{"compound": "Cs3NaTe4", "space_group": "Immm, #71", "method": "r2SCAN", "electron effective mass m* [m_e]": 0.28}
{"compound": "Ba3CaO4", "space_group": "Cmmm", "method": "PBEsol", "electron effective mass m* [m_e]": 0.52}
{"compound": "Sn3CuNi2", "space_group": "R-3c, #167", "method": "r2SCAN", "stiffness matrix element C33 [GPa]": 175.3, "stiffness matrix element C44 [GPa]": 77.69, "νH": 0.314, "aggregate compressional wave velocity VP [km/s]": 4.593, "S-wave velocity of the polycrystalline material [km/s]": 2.390, "Debye temperature from elastic constants [K]": 307.1}
{"compound": "PtSSe", "space_group": "P3m1, #156", "system": "at 3 GPa", "method": "optB88-vdW", "electronic density of states near the Fermi level (within about 0.4 eV) [states/eV per atom]": 0.243}
{"compound": "α-Y2Si2O7", "system": "-1% uniaxial strain along [001]", "method": "PBEsol", "remark": "without LO-TO splitting", "top zone-centre optical mode [cm^-1]": 1019}
{"compound": "Eu5W2B6", "space_group": "R-3m, #166", "method": "PBE+U", "ΔHf [eV per atom]": 0.04}
{"compound": "Co3Ni3In2", "space_group": "R3m", "method": "BEEF-vdW", "volume per atom [Å³ per atom]": 13.5}
{"compound": "Cu4Sn", "space_group": "R-3m", "method": "PET-OMat-S (machine-learned potential)", "remark": "without LO-TO splitting", "top zone-centre optical mode [cm^-1]": 229}
{"compound": "BClBrI", "space_group": "P21/m, #11", "system": "-1% biaxial strain in the (010) plane", "method": "HSE06+D3", "calculated energy gap [eV]": 4.50}
{"compound": "Cd2Ti2SnO8", "space_group": "C2/m, #12", "method": "HSE06", "ΔHf [eV per atom]": -2.21}
{"compound": "TaNb2Cu2Al7", "space_group": "Cm, #8", "method": "SevenNet-0 (machine-learned potential)", "Voigt–Reuss–Hill shear modulus [GPa]": 38.43, "Young's modulus E in the Hill approximation [GPa]": 105.9, "νH": 0.378, "aggregate compressional wave velocity VP [km/s]": 5.669, "S-wave velocity of the polycrystalline material [km/s]": 2.511, "Debye temperature from elastic constants [K]": 338.4}
{"compound": "Sn3Sb2Se6", "space_group": "P-31m, #162", "method": "rev-vdW-DF2", "electronic density of states near the Fermi level (within about 0.4 eV) [states/eV per atom]": 0.161}